Computed values

At the r2SCAN level, Ag5Mg12Ba2 [R-3m] shows a reflectance (450 nm) of 67 %, a reflectance (550 nm) of 72 %, a reflectance (633 nm) of 70 % and a reflectance (650 nm) of 69 %. At the r2SCAN+rVV10 level, Bi2Au4CaBa [R-3m] shows an electrons per atom (filled shells, Ba 5p) of 6.0, a band centre from the Fermi level (filled shells, Ba 5p) of -13.57 eV, an electrons per atom (filled shells, Au 5d) of 9.8, a band centre from the Fermi level (filled shells, Au 5d) of -4.44 eV, an electrons per atom (filled shells, Bi 6s) of 1.9 and a band centre from the Fermi level (filled shells, Bi 6s) of -11.17 eV. According to r2SCAN+rVV10, UH2Cl2 [R-3m] has a mean electron mass of 4.80 m_e. According to r2SCAN, Ni5B2 [C2/c] has a mean Bader charge (Ni) of 0.09 e and a mean Bader charge (B) of -0.23 e. According to r2SCAN, TaCuSr2O6 [C2/m] has a distance to the next valence band of 0.08 eV. According to r2SCAN+rVV10, CuPb2Rb3Cl9 [P-3m1] has a volume of 29.8 Å³/atom. At the r2SCAN level, In2Zn3Sc3 [Cmcm] shows a mean Bader charge (Sc) of 1.47 e, a mean Bader charge (Zn) of -0.96 e and a mean Bader charge (In) of -0.77 e. At the r2SCAN shifted to the HSE06 gap level, RbScS2O8 [P-3m1] shows an onset of direct absorption at 1 per μm of 6.40 eV, a calculated onset above band gap of 0.22 eV, an onset of direct absorption at 10 per μm of 6.63 eV, a direct absorption at 589 nm of 0.00 per μm and an efficiency of an ideal solar cell 0.5 μm thick by direct absorption of 0.0 %. At the r2SCAN+rVV10 level, VBeCsSe3 [Cmcm] shows an energy above hull of 25 meV/atom, a cohesive energy of 4.07 eV/atom and a density of 4.85 g/cm³. At the r2SCAN level, RuHf3N [Cmcm] shows a mean Bader basin volume (Hf) of 14.4 Å³, a mean Bader basin volume (Ru) of 25.6 Å³ and a mean Bader basin volume (N) of 12.1 Å³. According to r2SCAN, Pd2HgRb3F9 [P-3m1] has a net moment of 0.00 μB/atom. According to r2SCAN, Pb24K5 [I-43m] has a volume of 33.3 Å³/atom.